DFT results

InGaZnO4 with an amorphous structure, O atom (bonded to 1 In and 2 Ga; 2.88 Å from the defect) at an O vacancy holding two H (charge 0; as two H on metals; the missing O was bonded to 3 In and 1 Ga; nearest metals Ga at 1.7 Å, In at 2.1 Å, In at 2.3 Å, In at 2.6 Å and Zn at 3.4 Å) / LAK on r2SCAN geometries (remark: such values missed their lab check; a learned potential made the glass) / ¹⁷O QCC (C_Q) 4.22 MHz